Computed values

Compound & System & Functional & Remark & Result \\
\hline
α-cristobalite SiO$_{2}$(101) terminated by 4.9 non-geminal single silanol groups per nm² & reaction O-Zr(C5H5)(NMe2)2* + H2O + H2O → O-Zr(C5H5)(NMe2)(OH)* + HNMe2 + H2O (co-reactant's ligand exchange; following O-H* + ZrCp(NMe2)3 → O-Zr(C5H5)(NMe2)2* + HNMe2; the grafted Zr is bonded to one O of the surface), slab model with a 1.63 nm² lateral cell & r2SCAN+rVV10 & - & length of the newly formed Zr-O bond in the product 1.93 Å \\
reaction CCHCHCHC* → CHCHCHC* + C* on Si-terminated ZrSi2(021) (axes c < a < b) & - & RPBE//rev-vdW-DF2 & not checked against measurements & surface reaction energy ΔE, each adsorbate in its own cell -0.19 eV \\
SiF(CH$_{3}$)$_{3}$ adsorbate on Mo(110) & - & r2SCAN+rVV10//rev-vdW-DF2 & the same calculation in rev-vdW-DF2 missed its lab check on binding energies & harmonic ΔG$_{ads}$ at 200 °C, 10 Pa 0.48 eV; harmonic ΔG$_{ads}$ at 300 °C, 10 Pa 0.71 eV; harmonic ΔG$_{ads}$ at 400 °C, 10 Pa 0.94 eV \\
loss of one H atom from adsorbed CH$_{3}$OH to the surface, forming CH$_{3}$O* and H*, on Si-terminated TiSi$_{2}$ (C54) (111) & - & harmonic transition-state theory on r2SCAN+rVV10//rev-vdW-DF2 & the same calculation in rev-vdW-DF2 missed its lab check on barriers & decadic logarithm of the forward rate coefficient in s⁻¹ at 200 °C 9.0; decadic logarithm of the forward rate coefficient in s⁻¹ at 300 °C 9.7; decadic logarithm of the forward rate coefficient in s⁻¹ at 400 °C 10.2; lg(k$_{rev}$/s⁻¹) at 300 °C, site-normalised, unit coverages 1.7; log10 of the probability of reaction per surface impingement from the gas at 300 °C -2.3 \\